| compound | space group | functional | result | measured |
|---|---|---|---|---|
| VCl$_3$ | R$\bar{3}$ | GGA-PBEsol | spin moment of V 1.66 μB | - |
| MoPt2-type VPt$_2$ | - | r²SCAN0 | spin moment of V 1.83 μB | - |
| KV$_4$O$_{10}$ | Cmcm | optB88-vdW | spin moment of V 0.20 μB | - |
| V$_5$Si$_3$ | I4/mcm | LAK | spin moment of V 0.83 μB | - |
| V$_6$O$_{13}$ | C2/m | SCAN | spin moment of V 0.75 μB; spin moment of O 0.14 μB | - |
| V | Im-3m | DFT-LDA | spin moment of V 0.00 μB | - |
| Sr$_2$(VO)$_3$(SeO$_3$)$_5$ | Pnma | r²SCAN+U | spin moment of V 0.72 μB | - |
| corundum-type V2O3 | R-3c | PBE0 | spin moment of V 1.48 μB | ordered moment 1.2 μB (for V) |